First-principles data

When the band of the O-H stretch of OH bonded to Si (one mode per cell) at the reacting site before the step O-SiMe3* + Al2Me6 → O-Al2Me5* + SiMe4 (earlier: SiMe3(NMe2) binds at O-H and loses NMe2 as HNMe2) on α-cristobalite SiO2(101) surface with 4.9 single silanol groups per nm² (cell covering 1.6 square nanometres) is calculated with DFT (PBEsol) (remark: not checked against measurements; rough, from few k-points), the infrared intensity (per cell, summed over both in-plane directions) is 330 km/mol.

When the band of the O-H stretch of hydrogen-bonded OH bonded to Al and In (one mode per cell) at the reacting site before the step O-H* + O-AlCl2* → (O)2AlCl* + HCl (earlier: AlCl3 monomer binds at O-H and loses Cl as HCl) on InGaZnO4 (amorphous, surface OH: 6.9 nm⁻²) (cell covering 1.2 square nanometres) is calculated with rev-vdW-DF2 (remark: not checked against measurements; one small patch, and a learned potential made the glass; other bonds also changed, which the equation doesn't show), the infrared intensity (per cell, field normal to the surface) is 190 km/mol.

We ran DFT (PBEsol) on the band of the symmetric N-C stretch of CH3 bonded to N (mixed with the rock of CH3 bonded to N; one mode per cell) at the reacting site after the step Si-H* + Mo(NtBu)2(NMe2)2 → Si-Mo(NtBu)2(NMe2)* + HNMe2 on 2×1-reconstructed (100) face of silicon with one hydrogen atom chemisorbed on every dimer atom (cell covering 1.2 square nanometres) (remark: not checked against measurements; the product may have lower forms; rough, from few k-points) and found that its infrared intensity (per cell, summed over both in-plane directions) is 120 km/mol.

We ran r²SCAN+rVV10 on the band of the Ga-C stretch of CH3 bonded to Ga and Mo (one mode per cell) at the reacting site after the step GaMe3 → GaMe2* + Me* on uncovered (110) face of molybdenum (cell covering 1.1 square nanometres) (remark: not checked against measurements; the product may have lower forms) and found that its infrared intensity (per cell, field normal to the surface) is 0.7 km/mol.

When the band of the Hf-N stretch of N bonded to two C and Hf (mixed with the torsion of CH3 bonded to N; the lower in wavenumber of 2 such; one mode per cell) at the reacting site after the step Hf(NMe2)4 → Hf(NMe2)3* + NMe2* on O/Ru(0001) at θ = 1/4 ML, hcp hollow sites, (2×2) (cell covering 1.0 square nanometres) is calculated with rev-vdW-DF2 (remark: not checked against measurements; the product may have lower forms), the infrared intensity (per cell, field normal to the surface) is 0.8 km/mol.

We ran rev-vdW-DF2 on the band of the antisymmetric C-H stretch of CH3 bonded to C (2 modes per cell) at the reacting site after the step N-H* + Si(nPr)(OMe)3 → N-Si(nPr)(OMe)2* + MeOH on β-Si3N4(0001) with 6.0 NH2 and 6.0 NH per nm² (1.5 nm² cell) (remark: not checked against measurements; the product may have lower forms) and found that its infrared intensity (per cell, field normal to the surface) is 35 km/mol.

We ran DFT (PBEsol) on the band of the rock of GeH3 bonded to Ge (2 modes per cell) at the reacting site after the step GeH4(g) → GeH3* + H* (at the two atoms of one dimer (bare Ge and bare Ge)) on clean Ge(001)-2×1 (2.6 nm² cell) (remark: not checked against measurements; the product may have lower forms) and found that its infrared intensity (per cell, field normal to the surface) is 0.5 km/mol.

We ran DFT (PBEsol) on the band of the antisymmetric Hf-Cl stretch of Cl bonded to Hf (mixed with the motion of the slab's own bonds; 2 modes per cell) at the reacting site after the step O-H* + HfCl4 → O-HfCl3* + HCl on Si0.5Ge0.5(100) dimer row with OH on Si and H on Ge in every dimer, alternating side to side (cell covering 1.2 square nanometres) (remark: not checked against measurements; one random arrangement of the alloy; the product may have lower forms; less sure, as it couples to atoms that were held) and found that its infrared intensity (per cell, field normal to the surface) is 23 km/mol.

When the band of the O-H stretch of weakly hydrogen-bonded OH bonded to two Al (the lower in wavenumber of 2 such; one mode per cell) at the reacting site after the step O-SiMe3* + Al2Me6 → O-Al2Me5* + SiMe4 (earlier: SiMe3(NMe2) binds at O-H and loses NMe2 as HNMe2) on hydroxylated α-Al2O3(0001) slab bearing 15.3 bridging OH per square nanometer of surface (cell covering 1.4 square nanometres) is calculated with DFT (PBEsol) (remark: not checked against measurements; the product may have lower forms; rough, from few k-points), the infrared intensity (per cell, summed over both in-plane directions) is 69 km/mol.

We ran DFT (PBEsol) on the band of the C-H stretch of CH3 bonded to N (the lower in wavenumber of 2 such; one mode per cell) at the reacting site after the step SiMe2(NMe2)2 → SiMe2(NMe2)* + NMe2* on pristine m-HfO2(-111) surface (cell covering 1.3 square nanometres) (remark: not checked against measurements; the product may have lower forms; rough, from few k-points) and found that its infrared intensity (per cell, summed over both in-plane directions) is 12 km/mol.